MgO (magnesia), Fe on the Mg site, 1 of 27 replaced / PBE / lattice constant a: 4.251 Å / average distance from the dopant site to its 6 nearest neighbors: 2.162 Å / volume change per atom: 0.301 %
BeGeAs2 (#8) / AM05 / calculated bandgap: 0.0 eV
Mo3Al (#71) / PW91 / V/N: 16 Å^3/atom
Ta2AsP (Imm2), (010) surface, 6.8 Å film / PBE / mean NN distance: 2.524 Å / separation of the film's two opposite outermost atomic planes: 5.678 Å / shortest interatomic distance: 2.485 Å
rock-salt hafnium mononitride / PBE / lattice constant a: 4.548 Å / theoretical density: 13.59 g/cm^3 / mean NN distance: 2.274 Å / average distance between N and its 6 nearest neighbours: 2.274 Å; vs lab value: a = 4.524 Å (B1 (NaCl)), density 14 g/cm³ (theoretical density)
β-tin(IV) nitride / PBEsol / V/N: 17 Å^3/atom
ferroelectric orthorhombic zirconium oxide, (100) surface plane, d_slab = 10.5 Å / optB88-vdW / E_vac − E_VBM: 7.3 eV
Ag2CuIn (#156) / PBEsol / V/N: 17 Å^3/atom
CdO (Fm-3m), (001) surface, 7.1 Å film / AM05 (remark: doubtful) / E_vac − EF: 4.8 eV
LiNbO3-type magnesium metasilicate / rigid-ion Morse (force field) / B0: 208 GPa; vs lab value: MgSiO3 (perovskite, Pnma): bulk modulus 247 GPa (single crystal, K' assumed 4, DAC single-crystal XRD)
C54 TiSi2 (Fddd), (001) surface, 10.7 Å film / LDA / E_vac − EF: 3.9 eV; vs lab value: TiSi2 (Fddd): work function 3.95 eV
V2CN (#123), (110) surface plane, d_slab = 4.1 Å / r2SCAN / E_vac − EF: 3.7 eV
Pd5CdSe (#123), Co on the Cd site, 1 of 4 replaced / PBE / lattice constant a: 4.046 Å / unit cell dimension c: 7.102 Å / average distance from the dopant site to its 12 nearest neighbors: 2.791 Å / volume change per atom: -1.371 %
ordered InAs0.8Sb0.2 (#119), (100) surface plane, d_slab = 8.8 Å / LDA / CBM depth below vacuum: 4.2 eV
MnFeCl4 (#12), free-standing 2D crystal, 2-layer-thick film / LDA / magnetic moment: 1.5 Bohr magnetons per atom
ordered GeS0.5Se0.5 (#26), free-standing 2D crystal, 1L nanosheet / rev-vdW-DF2 / energy of cleavage: 0.5 J/m²